* Rb3RuF6 (P-1): r2SCAN meta-GGA hole effective mass at 10° from the b axis 37 mₑ
* fluorite-type PtSn2: r2SCAN meta-GGA bulk modulus B_0 106 GPa